DFT results

Ag3Fe (Pm-3m) by r²SCAN (remark: not the ground state; doubtful: the run may have ended in a false, metastable or unconverged electronic or spin state) → bulk modulus 111 GPa